r2SCAN predicts that monoclinic BiInS3 (P21/m, #11) has an a-axis lattice constant of 6.600 Å, a b of 3.902 Å, a length of lattice vector c of 9.960 Å, a mass density of 5.437 g/cm3, an average nearest-neighbor distance ⟨dNN⟩ of 2.647 Å and a conventional-cell β of 90.55 °.
PBEsol+SOC gives V2MoCo9 (P-3m1) an electronic DOS in a window of about ±0.4 eV centered on the Fermi energy of 0.985 states/eV per atom.
OFR2 predicts that orthorhombic SrCaMgPSb (Cmc21, #36) has a mean atomic volume of 28 Å³/atom.
r2SCAN predicts that orthorhombic NbCoMo4 (Cmmm, #65) (on the lattice of NbWMo4) (remark: without LO-TO splitting) has a highest-frequency Γ mode without LO–TO splitting of 236 cm⁻¹.
WC gives tetragonal RbNaLi2Te2 (P4mm, #99) (remark: doubtful) a mh* (harmonic average over directions) of 0.750 m_e.
PBEsol gives WVSi2C4 (P3m1) a lowest zone-center optical phonon frequency (negative if imaginary) of 84.90 cm⁻¹.
r²SCAN+D3(BJ) gives tetragonal ordered AuBr0.5I0.5 (P-421m, #113) (at 0.5 GPa) (remark: without LO-TO splitting) a highest-frequency Γ mode without LO–TO splitting of 230 cm⁻¹.
PET-OMat-S (machine-learned potential) predicts that trigonal Ti5VC6 (P-3m1, #164) (remark: without LO-TO splitting) has a highest-frequency Γ mode without LO–TO splitting of 704 cm⁻¹.